single-layer ZrOF2 with the NbOI2-type structure, optimized from a polar starting geometry by LDA (remark: the same calculation in r2SCAN+rVV10 missed its lab check; it has no polar well) → polar displacement of the metals along the metal-oxygen chain axis 0.000 Å
single-layer NbOCl2 with the NbOI2-type structure, ε_xx = ε_yy = -1%, geometry optimized from a polar structure by r²SCAN (remark: the same calculation in r2SCAN+rVV10 missed its lab check) → polar displacement of the metals along the metal-oxygen chain axis 0.097 Å